15R-SiC (space group R3m) (+0.8% biaxial strain in the (11-20) plane) was studied in vdW-DF-C09, where its elastic strain energy equals 2.297 meV atom⁻¹ and its ⟨σ∥⟩ (tension positive) equals 4.278 GPa.

HgLiBr₃ (space group C2/m) (+0.5% (001) biaxial strain) was studied in r²SCAN+D3(BJ), where its elastic strain energy equals 0.114 meV atom⁻¹ and its ⟨σ∥⟩ (tension positive) equals 0.132 GPa.

Within r2SCAN meta-GGA, CdCu₂GeSeTe₃ (space group Cm) (+1.5% biaxial strain parallel to (001), zero out-of-plane strain) is found to have an elastic strain energy of 4.377 meV atom⁻¹ and a ⟨σ∥⟩ (tension positive) of 1.653 GPa.

Be2SnSiP4 (space group I-4) (+3% biaxial strain in the (001) plane) was studied in MACE-MPA-0 (machine-learned potential), where its elastic strain energy equals 11.53 meV atom⁻¹ and its ⟨σ∥⟩ (tension positive) equals 3.242 GPa.

BeBa₂N₂ (space group I4/mmm) (+1.5% strain along [100], no Poisson relaxation) was studied in revTPSS, where its elastic strain energy equals 1.345 meV atom⁻¹ and its axial stress under uniaxial loading (tensile positive) equals 1.455 GPa.

ZnMg₃O₄ (space group P4/mmm) (-4.5% strain along [100], no Poisson relaxation) was studied in rigid-ion Morse (force field), where its elastic strain energy equals 20.80 meV atom⁻¹ and its axial stress under uniaxial loading (tensile positive) equals -16.63 GPa.

Within r2SCAN meta-GGA, BeMgZn2S4 (space group P-42m) (-1% biaxial strain in the (100) plane) is found to have an elastic strain energy of 1.192 meV atom⁻¹ and a ⟨σ∥⟩ (tension positive) of -1.023 GPa.

AlB₃N₄ (space group Pm) ([001] axis strained uniaxially by -1.5%) was studied in rev-vdW-DF2, where its elastic strain energy equals 1.675 meV atom⁻¹ and its axial stress under uniaxial loading (tensile positive) equals -4.506 GPa.

Within rVV10, 1T-SnSe₂ (space group P-3m1) (+1.5% shear deformation between [11-20] and [1-100]) is found to have an elastic strain energy of 0.607 meV atom⁻¹ and a τ_shear of 0.480 GPa.

CdK₂SiTe₄ (space group I-42m) (+2.4% shear deformation between [110] and [001]) was studied in PET-MAD-S 1.6 (machine-learned potential), where its elastic strain energy equals 0.521 meV atom⁻¹ and its τ_shear equals 0.221 GPa.

Within optB86b-vdW, 3R-MoSe2 (space group R3m) (+1.5% uniaxial strain along [1-100], other dimensions held) is found to have an elastic strain energy of 2.311 meV atom⁻¹ and an axial stress under uniaxial loading (tensile positive) of 2.530 GPa.

CdZn6S7 (space group R3m) (+5.4% shear strain between [11-20] and [0001]) was studied in r2SCAN meta-GGA, where its elastic strain energy equals 4.886 meV atom⁻¹ and its τ_shear equals 1.425 GPa.

Zn₃Mg₂Se₄Te (space group R3m) ([1-100] axis strained uniaxially by -1.2%) was studied in r²SCAN+D3(BJ), where its elastic strain energy equals 0.711 meV atom⁻¹ and its axial stress under uniaxial loading (tensile positive) equals -0.759 GPa.

Sn₄PbSeTe₄ (space group I4mm) (+3% biaxial strain parallel to (100), zero out-of-plane strain) was studied in DFT-LDA, where its elastic strain energy equals 14.19 meV atom⁻¹ and its ⟨σ∥⟩ (tension positive) equals 2.331 GPa.

Nb₂NaKO₆ (space group Pm) (-1.5% (001) biaxial strain) was studied in DFT (PBEsol), where its elastic strain energy equals 3.955 meV atom⁻¹ and its ⟨σ∥⟩ (tension positive) equals -3.423 GPa.

2H-BaNiO3 (space group P63/mmc) (-1.5% biaxial strain in the (10-10) plane) was studied in vdW-DF-C09, where its elastic strain energy equals 4.477 meV atom⁻¹ and its ⟨σ∥⟩ (tension positive) equals -3.748 GPa.